Simulation summary

We ran DFT (PBEsol) on orthorhombic W6Mo (Fmmm) (-1% (010) biaxial strain) and found that its D(E) averaged from about 0.2 eV below to about 0.2 eV above E_F is 0.489 states/eV per atom, its energy relative to the unstrained structure is 5.617 meV atom⁻¹ and its mean in-plane stress (negative in compression) is -5.772 GPa.

We ran SCAN on orthorhombic Ag3Sb (Pmmn) and found that its D(E) averaged from about 0.2 eV below to about 0.2 eV above E_F is 0.199 states/eV per atom.

We ran DFT (PBEsol) on trigonal Ti2CrCN2 (P-3m1) and found that its D(E) averaged from about 0.2 eV below to about 0.2 eV above E_F is 0.305 states/eV per atom, its near-E_F spin polarization is -18.88 % and its largest atomic spin magnetic moment is 2.240 Bohr magnetons.

When rhombohedral CoNiSi4 (R-3m) (+3% uniaxial strain parallel to [0001]) is calculated with DFT-LDA, the D(E) averaged from about 0.2 eV below to about 0.2 eV above E_F is 0.208 states/eV per atom.

We ran AM05 on trigonal HfZrCrN3 (P3m1) (remark: not the ground state) and found that its D(E) averaged from about 0.2 eV below to about 0.2 eV above E_F is 0.325 states/eV per atom, its near-E_F spin polarization is -4.50 % and its largest atomic spin magnetic moment is 1.846 Bohr magnetons.

When cubic Zn3As2 (Pn-3m) (at 1.5 GPa) is calculated with PW91 (remark: doubtful), the D(E) averaged from about 0.2 eV below to about 0.2 eV above E_F is 0.162 states/eV per atom.

When tetragonal Fe2Pt3Ni3 (P4mm) (+2% (001) biaxial strain) is calculated with DFT (PBEsol), the D(E) averaged from about 0.2 eV below to about 0.2 eV above E_F is 0.951 states/eV per atom, the near-E_F spin polarization is -53.07 %, the largest atomic spin magnetic moment is 3.058 Bohr magnetons, the energy relative to the unstrained structure is 8.273 meV atom⁻¹ and the mean in-plane stress (negative in compression) is 4.994 GPa.

We ran r2SCAN meta-GGA on Fe2PtNi (Cmmm) and found that its D(E) averaged from about 0.2 eV below to about 0.2 eV above E_F is 0.571 states/eV per atom, its mean Fermi velocity ⟨v_F⟩ is 4.910 10⁵ m/s, its near-E_F spin polarization is -51.44 % and its largest atomic spin magnetic moment is 3.005 Bohr magnetons.

We ran r2SCAN meta-GGA on RbAu5 (P6/mmm) (+1.8% shear strain between [1-100] and [11-20]) and found that its D(E) averaged from about 0.2 eV below to about 0.2 eV above E_F is 0.211 states/eV per atom, its energy relative to the unstrained structure is 0.558 meV atom⁻¹ and its shearing stress (τ) is 0.427 GPa.

We ran LDA (VWN) on trigonal PbAlGeH (P3m1) (+1.5% uniaxial strain parallel to [0001]) and found that its D(E) averaged from about 0.2 eV below to about 0.2 eV above E_F is 0.123 states/eV per atom.

We ran DFT (PBEsol) on tetragonal WNb3 (P4/mmm) and found that its D(E) averaged from about 0.2 eV below to about 0.2 eV above E_F is 1.085 states/eV per atom, its mean Fermi velocity ⟨v_F⟩ is 5.611 10⁵ m/s, its polycrystalline shear modulus in the Voigt-Reuss-Hill approximation is 39.91 GPa, its aggregate Young's modulus Y (VRH) is 112.7 GPa, its elastic tensor component C11 is 266.7 GPa and its elastic tensor component C12 is 209.5 GPa.

We ran LDA (VWN) on orthorhombic MoFe2B4 (Immm) and found that its D(E) averaged from about 0.2 eV below to about 0.2 eV above E_F is 0.569 states/eV per atom, its near-E_F spin polarization is -57.74 % and its largest atomic spin magnetic moment is 0.660 Bohr magnetons.

We ran rSCAN on tetragonal Pb2BiNbO6 (P4/mmm) and found that its D(E) averaged from about 0.2 eV below to about 0.2 eV above E_F is 0.192 states/eV per atom.

We ran PBE+D3(BJ) on hexagonal Na2PbSnO4 (P-6m2) (at 5 GPa) and found that its D(E) averaged from about 0.2 eV below to about 0.2 eV above E_F is 0.116 states/eV per atom.

We ran LAK on tetragonal CuCo2Ni (P4/mmm) and found that its D(E) averaged from about 0.2 eV below to about 0.2 eV above E_F is 0.789 states/eV per atom, its mean Fermi velocity ⟨v_F⟩ is 3.143 10⁵ m/s, its near-E_F spin polarization is -72.30 % and its largest atomic spin magnetic moment is 1.992 Bohr magnetons.

When rhombohedral CuAlNBr (R3m) is calculated with DFT (PBEsol), the D(E) averaged from about 0.2 eV below to about 0.2 eV above E_F is 0.387 states/eV per atom and the mean Fermi velocity ⟨v_F⟩ is 3.271 10⁵ m/s.